We ran MACE-MPA-0 (machine-learned potential) on Co10SiGe (space group C2/m) and found that its shear modulus (VRH average) is 87.91 GPa, its aggregate Young's modulus Y (VRH) is 229.7 GPa, its max. Γ phonon freq. (computed cell) is 269.7 1/cm, its alloy formation enthalpy from the Cmmm parent compounds Co5Ge and Co5Si is 2.762 meV/atom, its Poisson's ratio (Hill) is 0.306 and its longitudinal wave speed c_L in a polycrystal is 6.021 km s⁻¹.
We ran PET-MAD-S 1.6 (machine-learned potential) on KCdF2Br (space group P4/mmm) and found that its shear modulus (VRH average) is 17.56 GPa, its aggregate Young's modulus Y (VRH) is 46.84 GPa, its elastic stiffness coefficient c11 is 104.3 GPa, its elastic stiffness coefficient c12 is 41.56 GPa, its elastic stiffness coefficient c13 is 19.46 GPa and its elastic stiffness coefficient c33 is 69.61 GPa.
When tetragonal CuAl2PSe2 (space group I-4m2, #119) is calculated with PET-OMat-S (machine-learned potential), the shear modulus (VRH average) is 33.31 GPa, the aggregate Young's modulus Y (VRH) is 86.18 GPa, the elastic stiffness coefficient c11 is 125.0 GPa, the elastic stiffness coefficient c12 is 30.94 GPa, the elastic stiffness coefficient c13 is 53.96 GPa and the elastic stiffness coefficient c33 is 98.16 GPa.
When orthorhombic Mg2GaPN4 (space group Pmn21, #31) is calculated with PET-OMat-S (machine-learned potential), the shear modulus (VRH average) is 87.87 GPa, the aggregate Young's modulus Y (VRH) is 221.0 GPa, the Poisson's ratio (Hill) is 0.257, the longitudinal wave speed c_L in a polycrystal is 8.437 km s⁻¹, the transverse sound velocity v_t of the polycrystalline aggregate is 4.822 km s⁻¹ and the Θ_D (elastic) is 711.3 K.